Formula; Symmetry; Case; Method; Remark; Electron affinity [eV]
BaPdTe; -; (110) thin film, slab thickness of about 11 Å, surface indexed in the ordered cell; HISS; -; 2.57
ordered Cd0.5Hg0.5S; I-42d, no. 122; (1 1 0) surface plane, thickness t = 8.3 Å; HISS; -; 4.24
MgSnSi2O6; R3, no. 146; nanosheet, layer number N = 1; HSE06+D3; doubtful; 0.68
K3F2Br; Immm; (100) surface, 10.7 Å film; DFT-HSE06; -; 1.07
BeCd3S2Te2; R3m, no. 160; (11-20) surface plane, thickness t = 6.3 Å; DFT-PBEsol; -; 3.93
PbSnSe2; R3m, no. 160; nanosheet, layer number N = 1; r²SCAN+rVV10; doubtful; 5.01
RbCuO2; C2/c, no. 15; (1 0 0) surface plane, thickness t = 12.7 Å; DFT-r2SCAN; -; 3.70
ordered Hf0.8Ti0.2S0.2Se1.8; -; nanosheet; rSCAN; -; 5.29
ordered Pb2CdS1.5Se1.5; C2/m, no. 12; (0 1 0) surface plane, thickness t = 12.4 Å; HISS+SOC; -; 3.71
strontium fluorotitanate; R-3m, no. 166; (11-20) surface plane, thickness t = 10.7 Å; DFT-r2SCAN; -; 4.99
AcCN2F; P2_1/m, no. 11; (0 1 0) surface plane, thickness t = 12.3 Å; r²SCAN+SOC; -; 0.83
ScBiSb2Se6; Cm; sheet, 1 layer; DFT (LDA); doubtful; 4.74
CaMg5As4; P-3m1; (11-20) surface, 8.6 Å film; DFT-PBEsol; -; 3.51
BeTlCl3; C2/m; (001) surface, 10.5 Å film; TASK; -; 1.17
TlAsS2; P-1; sheet, 1 layer; HSE12; -; 3.24
RbErO2; R-3m, no. 166; (11-20) surface plane, thickness t = 3.4 Å; DFT-PBEsol; -; 2.59